DFT results

When a sheet of CuSe in #59 (thickness of 4 layers) is calculated with PBE+D3(BJ), the energy of cleavage is 0.66 J m-2.
When a sheet of α-HfNBr (thickness of 3 layers) is calculated with PET-OMAD-S+D3(BJ) (machine-learned potential), the energy of cleavage is 0.41 J m-2.
When the (0 1 0) surface of ZrO2 in #29 (d_slab = 15.2 Å) is calculated with DFT-PBEsol, the electron affinity is 3.67 eV. Measurements on ZrO2 (phase not stated) find an electron affinity of 2.5 eV.
We ran DFT-HSE06 on a sheet of Hf4Se3STe4 (remark: doubtful: the step to a band edge, which was taken from another method's bands, may not hold here) and found that its IP is 4.98 eV.
We ran HSE06@PBE on the (001) surface of LiAlO2 in P41212 (6.3 Å film) and found that its calculated energy gap is 5.48 eV.
We ran DFT (LDA) on Bi substituting for Ge in Pd2SiGe in Pmc21 (25% Bi) and found that its DOS near EF (about ±0.4 eV) is 0.327 states/eV per atom.
When MnVO4 in Cmmm is calculated with MACE-MPA-0 (machine-learned potential), the isotropic shear modulus μ (Hill approximation) is 71.70 GPa and the VRH Young's modulus is 183.7 GPa.
We ran DFT-PBEsol on a Sb dopant on a Se site in defect chalcopyrite HgGa2Se4 in #82 (substituted fraction x = 1/20) and found that its calculated ε(lowest unoccupied) − ε(highest occupied) is 0.074 eV.
When the (10-10) surface of stage-1 LiC6 (d_slab = 3.7 Å) is calculated with DFT-PBEsol, the workfunction is 6.26 eV.
When the (10-10) surface of VMoN2 in #164 (d_slab = 9.6 Å) is calculated with DFT-r2SCAN, the surface energy is 2.24 J m-2.
When neutral Ge on the Si site (site 4 of 5) in GeSi5N8 in #6 (periodic cell with 28 atoms) is calculated with DFT-PBEsol, the calculated widest band gap in the vicinity of the Fermi level is 3.872 eV and the calculated ε(lowest unoccupied) − ε(highest occupied) is 3.872 eV.
When the (11-20) surface of InAlO3 in #161 (d_slab = 7.7 Å) is calculated with PBE+D3 (remark: doubtful: it includes the strain energy of another functional's geometry), the surface energy is 1.46 J m-2.
We ran MACE-MPA-0 (machine-learned potential) on the (0001) surface of Sc2O3 in #167 (d_slab = 4.7 Å) and found that its surface energy is 1.34 J m-2.
When AlGaP2 in P-4m2 is calculated with DFT (LDA) (remark: doubtful: it includes the strain energy of another functional's geometry), the excess enthalpy over a mechanical mixture of F-43m AlP and F-43m GaP is 4.075 meV/atom.
When a B dopant on a C site (site 2 of 3) in 6H-SiC in #186 (substituted fraction x = 1/24) is calculated with DFT-PBE, the calculated widest band gap in the vicinity of the Fermi level is 1.441 eV and the calculated ε(lowest unoccupied) − ε(highest occupied) is 0.000 eV. Experimentally, undoped SiC (6H, P63mc) has a band gap of 3.02 eV (indirect).
When the (0 0 1) surface of HfGa2-type TiAl2 (d_slab = 12.1 Å) is calculated with DFT-r2SCAN (remark: doubtful: it includes the strain energy of another functional's geometry), the surface energy is 1.73 J m-2.
We ran DFT-r2SCAN on the (0 0 1) surface of MoCrSi2 in #4 (d_slab = 4.7 Å) and found that its surface energy is 2.21 J m-2.
We ran DFT-PBE on the (11-20) surface of CdZn4S4Te in R3m (8.0 Å film) and found that its mean nearest-neighbour distance is 2.357 Å, its vertical distance between the film's topmost and bottommost nuclei is 7.191 Å and its shortest interatomic distance is 2.261 Å.
We ran DFT-PBEsol on the (001) surface of Ni3Al4 in C2/m (13.5 Å film) and found that its DOS near EF (about ±0.2 eV) is 0.529 states/eV per atom.
We ran PBE+D3(BJ) on neutral Ti on the Mo site in WMo2TiSe8 in #187 (periodic cell with 36 atoms) and found that its average displacement of first-nearest-neighbor atoms away from the defect site is 0.008 Å and its largest displacement of a host atom is 0.023 Å.
When Sr6AlGaN6 in P-6 is calculated with PW91, the enthalpy of formation is -1.01 eV atom⁻¹.
When Li2AgAu5 in #21 is calculated with DFT (LDA), the Au–neighbour distance averaged over the 12 closest atoms is 2.800 Å.
We ran rVV10 on a sheet of CuCrBr4 in #10 (thickness of 2 layers) and found that its calculated energy gap is 0.00 eV.
When Ge5Si7 in #156 is calculated with PBE0@PBE, the calculated widest band gap in the vicinity of the Fermi level is 1.612 eV and the calculated ε(lowest unoccupied) − ε(highest occupied) is 1.612 eV.